{"formula": "Br transfer from adsorbed Al(N(CH3)2)Br to the Al-terminated γ-TiAl(110) surface leaving adsorbed Al(N(CH3)2)", "xc": "rev-vdW-DF2", "d(Al–Br) at the transition state for the bond being cleaved [angstrom]": 3.62, "TS imaginary mode frequency with a frozen slab (absolute value) [cm^-1]": 39, "q_ads(TS), net Bader charge [e]": -1.42, "zero-point vibrational energy correction to the forward reaction barrier [eV]": -0.02}
{"formula": "Al(CH3)Br2* → Al(CH3)Br* + Br* on Al/Sc-terminated Al3Sc(111)", "xc": "rev-vdW-DF2", "d(Al–Br) at the transition state for the bond being cleaved [angstrom]": 3.32, "TS imaginary mode frequency with a frozen slab (absolute value) [cm^-1]": 30, "q_ads(TS), net Bader charge [e]": -0.90, "zero-point vibrational energy correction to the forward reaction barrier [eV]": 0.00}